DFT results

PBE+U run on O9PbSr3V2 (P-62c, No. 190) finished: lattice parameter a = 5.747 Å, lattice parameter c = 15.76 Å
GGA-PBEsol run on GaN (gallium(III) nitride), (11-20)-plane biaxial strain: +1.5% finished: lattice parameter a = 3.212 Å, lattice parameter c = 5.263 Å, density = 5.987 g/cc, avg. NN distance rNN = 1.955 Å, shortest Ga–neighbor distance in the first coordination shell = 1.955 Å, longest Ga–neighbour distance in the first coordination sphere = 1.973 Å; vs lab value: unstrained GaN (P63mc): density = 6.15 g/cm³ (298 K); unstrained GaN (wurtzite, P63mc): a = 3.189, c = 5.185 Å (298 K)
PBE+D3(BJ) run on ReS2Se2Ti (Pm, No. 6), (001)-plane biaxial strain: +1% finished: lattice parameter a = 5.888 Å, lattice parameter b = 3.206 Å, lattice parameter c = 12.14 Å, density = 6.612 g/cc, avg. NN distance rNN = 2.438 Å, shortest Ti–neighbor distance in the first coordination shell = 2.388 Å
PBE+D3(BJ) run on CuO2Sn (P4mm, No. 99) finished: lattice parameter a = 3.858 Å, lattice parameter c = 4.044 Å, density = 5.909 g/cc, avg. NN distance rNN = 2.035 Å, shortest Sn–neighbor distance in the first coordination shell = 2.261 Å, longest Sn–neighbour distance in the first coordination sphere = 2.261 Å
r²SCAN run on KOs2S6 (Fd-3m), at 8 GPa finished: lattice parameter a = 11.44 Å, density = 5.431 g/cc, avg. NN distance rNN = 2.394 Å, shortest K–neighbor distance in the first coordination shell = 3.209 Å, longest K–neighbour distance in the first coordination sphere = 3.209 Å, volume change = -12.46 %
PBE+D3(BJ) run on SbNbCl8 (C2/m), at 1 GPa finished: lattice parameter a = 10.79 Å, lattice parameter b = 5.059 Å, lattice parameter c = 10.42 Å, density = 3.287 g/cc, avg. NN distance rNN = 2.409 Å, shortest Nb–neighbor distance in the first coordination shell = 2.289 Å
r²SCAN+rVV10 run on Ge3O8Sn5 (Imm2, No. 44) finished: lattice parameter a = 5.222 Å, lattice parameter b = 5.239 Å, lattice parameter c = 18.60 Å, density = 6.132 g/cc, avg. NN distance rNN = 2.106 Å, shortest Ge–neighbor distance in the first coordination shell = 2.056 Å
PBE+D3(BJ) run on NbPtS4 (C2/m, No. 12), external pressure of 1 GPa finished: lattice parameter a = 12.23 Å, lattice parameter b = 3.468 Å, lattice parameter c = 5.933 Å, density = 6.268 g/cc, avg. NN distance rNN = 2.422 Å, shortest Nb–neighbor distance in the first coordination shell = 2.448 Å
GGA-PBE run on Mo3NbTa (R3m, No. 160), uniaxial [1-100] strain of +2.4% finished: lattice parameter a = 4.612 Å, lattice parameter c = 13.88 Å, density = 11.11 g/cc, avg. NN distance rNN = 2.737 Å, shortest Ta–neighbor distance in the first coordination shell = 2.768 Å, longest Ta–neighbour distance in the first coordination sphere = 3.233 Å
GGA-PBE run on Li2TaAsO6 (R3), +2.4% biaxial strain in the (0001) plane finished: lattice parameter a = 5.179 Å, lattice parameter c = 13.10 Å, density = 5.986 g/cc, avg. NN distance rNN = 1.918 Å, shortest Ta–neighbor distance in the first coordination shell = 1.965 Å, longest Ta–neighbour distance in the first coordination sphere = 2.038 Å
GGA-PBE run on Ba6GeN2Te (P-6m2, No. 187) finished: lattice parameter a = 7.624 Å, lattice parameter c = 6.736 Å, density = 5.154 g/cc, avg. NN distance rNN = 2.923 Å, shortest N–neighbor distance in the first coordination shell = 2.693 Å, longest N–neighbour distance in the first coordination sphere = 2.712 Å
PBE+U run on AgLuNi6O8 (R-3, No. 148) finished: lattice parameter a = 8.092 Å, lattice parameter c = 9.611 Å